The reaction O-[C8H11O2Si]* + HfCl4 → O-HfCl3* + [C8H11O2Si]Cl at a full inhibitor layer of trimethoxy(phenyl)silane (bound by SiPh(OMe)3 + H* → SiC8H11O2* + CH4O; 2.1 per nm²) on a-SiO2 with an OH site density of 4.1 sites/nm² (slab cell with a surface area of 1.45 nm²) was studied in r2SCAN+rVV10 (remark: one patch of a glass that a learned potential made; the slab has a lower form), where its reacting Si-Cl distance at the transition state equals 2.26 Å, its reacting Hf-O distance at the transition state equals 2.12 Å, its reacting Si-O distance at the transition state equals 2.10 Å and its reacting Hf-Cl distance at the transition state equals 2.67 Å.